Compound  Symmetry  System  Method  Remark  Theoretical bandgap energy [eV]
Cd1 Mg1 S3 Sn1  No. 156  -  HSEsol  -  1.2
Ag1 Cl4 In1  No. 82  under an applied pressure of 3 GPa  DD-r2SCANH  -  5.1
Pt8 Ti1  No. 139  -  HISS  -  0.0
Ba3 O9 Ti2 Zr1  No. 164  -  DFT-PBEsol  -  2.2
As2 In7 P2 Sb3  No. 160  -  DFT-HSE06  -  0.0
Ge1 Hf2 O8 Si1  No. 21  -  r2SCAN+D3(BJ)  -  4.2
SmSb2O4Br  P4/mmm  -  DFT-HSE06  -  0.0
Al1 Rh1 Sr1 Zr1  No. 216  -  vdW-DF-C09  -  0.5
B2 Co2 Ta1  No. 139  (110) in-plane biaxial strain of -0.75%  AM05  -  0.0
Ca1 Ga1 O6 Sb1 Sr1  No. 82  -  DSH+SOC  -  5.1
Al2 As1 B2 P3  No. 156  shear strain of +1.5% between the [0001] and [11-20] directions  PBEsol+D3(BJ)  doubtful: the gap is so narrow that the bands may be crossed or inverted  0.1
In5As4Sb  I-4  +2.4% shear strain between [001] and [110]  revM06  doubtful: the step to a band edge, which was taken from another method's bands, may not hold here  1.5